Simulation summary

amorphous HfO2 with 6.7 OH/nm² after Ru(chd)(CO)3 → Ru(chd)(CO)2* + CO, reaction Ru(chd)(CO)2* + H2 → Ru(chd)(CO)2(H2) (which leaves the surface), surface cell area 1.19 nm², p = 10 Pa by transition-state theory on r2SCAN+rVV10 (remark: not checked against measurements; one patch of a glass that a learned potential made) -> common logarithm of k_des in s⁻¹ for the volatile product at 250 °C 9.9, lg of the reactive collision probability at the surface at 250 °C -6.1
a-SiO2 with an OH site density of 4.1 sites/nm², reaction O-H* + Ru(EtCp)2 → O-Ru(EtCp)* + EtCpH (Ru(EtCp)2 = bis(ethylcyclopentadienyl)ruthenium) at a full inhibitor layer of tris(dimethylamino)(methyl)silane (bound by SiMe(NMe2)3 + H* → SiC5H15N2* + C2H7N; 1.4 per nm²), less one molecule per cell,, surface cell area 1.45 nm², p = 10 Pa by transition-state theory on r2SCAN+rVV10 (remark: not checked against measurements; one patch of a glass that a learned potential made; the slab has a lower form; with estimated vibrations) -> common logarithm of k_des in s⁻¹ for the volatile product at 250 °C 0.1, lg of the reactive collision probability at the surface at 250 °C -15.3